Simulation summary

We ran HSE06-D3(BJ)//r2SCAN+rVV10 with a ωB97M-V cluster correction on the reaction O-SiH2(NEt2)* + H → O-SiH2(NEtCHMe)* + H2 (hydrogen abstraction by a radical; following O-H* + SiH2(NEt2)2 → O-SiH2(NEt2)* + HNEt2; the grafted Si is bonded to one O of the surface) on α-cristobalite SiO2(101) with 4.9 single silanols per nm² (1.63 nm² cell) (remark: not checked against measurements) and found that its reaction energy from separated reactants to separated products is -0.38 eV, its energy of the adsorbed products relative to the separated reactants, prior to desorption is -0.43 eV and its desorption energy E_des of the gaseous product is 0.05 eV.
We ran transition-state theory on optB88-vdW//r2SCAN+rVV10 on bis(cyclopentadienyl)dimethylhafnium adsorbed on TiN(111) terminated by a full O overlayer where the next N plane would sit, with one H per three O (in-plane cell area 0.93 nm², pressure of the gas 10 Pa) (remark: not checked against measurements) and found that its log10 θeq of the intact molecule at 250 °C, neglecting reactions is -4.7.
When Hf0.5Zr0.5O2:In (Pca2₁, 18.8% cation-site substitution, 4.69% of O sites vacant for charge balance) (stress-free, single Hf13Zr13In6O61 special quasirandom structure, lowest-barrier path found without constraints for polarization reversal in 32 formula units) is calculated with r2SCAN+rVV10 (remark: not checked against measurements; the polar phase is strongly distorted; a more distorted form of the stress-free polar phase is lower; its saddle is one of uniform reversal), the barrier height for polarization switching is 39.9 meV per formula unit.
When the CsCl-type RhAl(110) / about 10 Å of melt-quenched TaN / CsCl-type RhAl(110) junction (most stable of 3 small samples, stacking sequence given bottom to top, close-packed rows aligned) is calculated with RPBE (remark: the same calculation in r2SCAN missed its lab check; a learned potential made the glass), the rigid work of separation at the weakest rigid cut is 2.14 J m⁻², the relaxed work of separation at the weakest rigid cut is 1.37 J m⁻², the rigid work of separation (between the lower RhAl and the TaN) is 2.14 J/m² and the rigid work of separation (between the TaN and the upper RhAl) is 3.41 J/m².
When N(CH3)2* + O* → CH3NCH2* + OH* on W(110) is calculated with rev-vdW-DF2, the C-H separation at the saddle point for the dissociating bond is 1.50 Å, the H···O distance in the TS geometry (bond making) is 1.22 Å, the modulus of the imaginary harmonic frequency of the transition structure on a rigid slab is 1282 cm-1, the net Bader charge of the adsorbate at the transition state is -1.57 e and the ZPE correction to the forward barrier is -0.12 eV.
When the bcc Mo(110) / Os2Al3-type Os2Al3(110) junction (stack order bottom → top, 13:3 coincidence-lattice match, strained by at most 1.9%, twist angle 2° between consecutive crystals' close-packed rows) is calculated with PBEsol (remark: the same calculation in r2SCAN missed its lab check; an idealized interface), the Wad of the Mo/Os2Al3 interface with Mo below is 4.60 J m⁻².
When interstitial Cl (Cl_i) in cubic strontium titanium trioxide is calculated with HSE06 (remark: a lower state may be missing; the guest may have taken a host atom's site; this method missed its lab check), the highest stable defect charge state is 1 e and the lowest stable charge state is -1 e.
When an O atom (bonded to 1 In, 1 Ga and 2 Zn at 1.84 to 2.21 Å) in amorphous 4:2:3 indium-gallium-zinc oxide (quenched structure 1, no defects) is calculated with LAK on r2SCAN geometries (remark: such values missed their lab check; a learned potential made the glass), the nuclear quadrupole coupling constant C_Q of ¹⁷O is -1.93 MHz.
We ran r2SCAN on interstitial H (H_i) in monoclinic indium gallium zinc oxide in P2/m, monoclinic (Ga and Zn ordered in rows, charge +1, atom: O with 1 H at 0.97 Å, 1 Ga at 1.94 Å and 2 Zn at 2.08 to 2.09 Å, 1.0 Å from the defect) and found that its O Bader charge q (ground state) is -1.31 e and its Bader charge difference Δq of O (defective minus pristine crystal) is -0.01 e.
When gaseous Mo(CO)(N2) (name: carbonyl(dinitrogen)molybdenum) is calculated with ωB97M-V//ωB97X-D3(BJ) (remark: a ground state's spin is unsure), the molybdenum 4d content of the orbital vacated by vertical electron removal is 66 %, the carbon 2p content of the orbital vacated by vertical electron removal is 13 %, the oxygen 2p content of the orbital vacated by vertical electron removal is 11 %, the nitrogen 2p content of the orbital vacated by vertical electron removal is 8 % and the r_rms (ionized orbital, vertical ionization) is 1.9 Å.
When cation-codoped polar orthorhombic HfO2 containing In (12.5% of cation sites) and Nb (12.5% of cation sites) (stress-free, single Hf24In4Nb4O64 special quasirandom structure, lowest-barrier path found without constraints for polarization reversal in 32 formula units) is calculated with r2SCAN (remark: not checked against measurements; the saddle is unconfirmed), the barrier height for polarization switching is 27.8 meV per formula unit.
When solid In(C5H10NOS)3 (C5H10NOS has SMILES CCN(CC)C(=O)[S-]) (crystal of discrete molecules packed in P-1, 2 f.u. in the primitive cell) is calculated with r2SCAN+rVV10//rev-vdW-DF2 (remark: the same calculation in rev-vdW-DF2 missed its lab check on differences between like compounds), the sublimation energy excluding zero-point and thermal contributions is 191.2 kJ/mol and the enthalpy of sublimation at 298 K is 186.9 kJ/mol.